PBEsol + Boltzmann transport with a constant mean free path gives Nb5 O9 Sr2 (No. 123) (r2SCAN structure) (remark: not checked against measurements) a transverse orbital magnetoresistance Δρ/ρ (averaged over three axes, with field times mean free path at 100 T nm) of 1.1 %, a transverse orbital magnetoresistance Δρ/ρ (averaged over three axes, with field times mean free path at 1000 T nm) of 49 %, a longitudinal orbital magnetoresistance Δρ/ρ (averaged over three axes, with field times mean free path at 100 T nm) of 0.21 % and a longitudinal orbital magnetoresistance Δρ/ρ (averaged over three axes, with field times mean free path at 1000 T nm) of 2.0 %.
PBEsol + Boltzmann transport with a constant mean free path gives hexagonal dipalladium silicide (r2SCAN structure) (remark: not checked against measurements) a transverse orbital magnetoresistance Δρ/ρ (averaged over three axes, with field times mean free path at 100 T nm) of 1.8 %, a transverse orbital magnetoresistance Δρ/ρ (averaged over three axes, with field times mean free path at 1000 T nm) of 50 %, a longitudinal orbital magnetoresistance Δρ/ρ (averaged over three axes, with field times mean free path at 100 T nm) of 0.55 % and a longitudinal orbital magnetoresistance Δρ/ρ (averaged over three axes, with field times mean free path at 1000 T nm) of 11 %.